First-principles data

At the DFT-r2SCAN level, MnPt5Sb [P4/mmm] shows a states at the Fermi level of 0.42 per eV per atom. At the DFT-HSE06 level, trigonal Al1 Bi1 O6 Rh1 [#163] shows a calculated least direct gap of 0.87 eV.